Calculated properties

r²SCAN-L run on Ba3Sr(O2)4 (Cmmm), element: O finished: mean shielding of ¹⁷O = -43 ppm, spread of ¹⁷O's shielding between its sites = 44 ppm